wurtzite-type Al$_{0.67}$Sc$_{0.33}$N substituted with magnesium on 6.25% of the cation sites and compensating nitrogen vacancies on 2.08% of the nitrogen sites, cell relaxed to zero stress, single Al$_{29}$Sc$_{16}$Mg$_3$N$_{47}$ SQS, lowest-energy polarization inversion path found with no imposed uniformity, 48 f.u.
functional: r²SCAN+rVV10
volume per cation site (at the transition state): 22.35 Å³
c/a ratio (at the transition state): 1.283
calculated band gap (at the transition state): 0.90 eV

Ce-doped polar orthorhombic Hf$_{0.5}$Zr$_{0.5}$O$_2$ (Pca2₁) with Ce on 6.25% of cation sites, (001) film, ε$_{xx}$ = ε$_{yy}$ = -2%, single SQS cell (Hf$_{15}$Zr$_{15}$Ce$_2$O$_{64}$), lowest unconstrained switching pathway found, 32 f.u. switched
functional: r²SCAN+rVV10
volume per cation site (at the transition state): 33.23 Å³
calculated band gap (at the transition state): 2.54 eV

vacancy-compensated Lu-doped Pca2₁ Hf$_{0.5}$Zr$_{0.5}$O$_2$, Lu on 12.5% of cation sites and vacancies on 3.12% of O sites, relaxed lattice parameters and positions (zero stress), one Hf$_{14}$Zr$_{14}$Lu$_4$O$_{62}$ SQS, no configurational averaging
functional: r²SCAN+rVV10
volume per cation site: 33.95 Å³
mean polar displacement of the anions from their fluorite sites: 0.235 Å

wurtzite AlN co-doped with Ca (12.5% of cation sites) and Ge (12.5% of cation sites), cell relaxed to zero stress, single Al$_{36}$Ca$_6$Ge$_6$N$_{48}$ SQS, lowest-energy polarization inversion path found with no imposed uniformity, 48 f.u.
functional: r²SCAN+rVV10
volume per cation site (at the transition state): 22.79 Å³
c/a ratio (at the transition state): 1.623
calculated band gap (at the transition state): 2.55 eV